| formula | space group | system | theory | remark | ²⁹Si isotropic hf coupling (A_xx + A_yy + A_zz)/3 [MHz] | ²⁹Si dipolar hyperfine coupling T (A∥ = a_iso + 2T) [MHz] |
|---|---|---|---|---|---|---|
| 4H-SiC | P6_3mc | complex formed by a Cl-on-C substitution and a vanadium-on-Si substitution, 4H polytype, charge 0, spin 1, on the quasi-cubic site of C and the quasi-cubic site of Si, about Cs symmetry, nucleus: Si with 4 C at 1.84 to 1.90 Å, 3.16 Å from the atom with the most spin, mean of 4 alike | PBEsol on HSE06 geometries | the isotropic part lacks core polarization | -6.45 | -0.53 |
| Si | - | Pt–Na defect pair (Pt_{Si}–Na_{i}), charge 0, spin 1/2, about C1 symmetry, nucleus: Si with 4 Si at 2.35 to 2.50 Å and 1 Na at 2.74 Å, 3.89 Å from the atom with the most spin | HSE | the ground state is unsure; the isotropic part lacks core polarization | -28.7 | -3.88 |